Computed values

We ran TASK on interstitial H near the interface of SiO2 on relaxed Si0.25Ge0.75(001) (1.2 Å from interface 2 in a-SiO₂, bonded to 1 Ge for q = +1 and to 1 Si for q = -1) (remark: one site in one model; shallow levels aren't counted; its rebonding leaves an atom further out short of a bond; its depth differs with its charge) and found that its energetically favoured charge state with E_F at the top of the Si₀.₂₅Ge₀.₇₅ valence band is 0.00 e and its lowest-energy charge state with the Fermi level at the Si₀.₂₅Ge₀.₇₅ CBM is -1 e.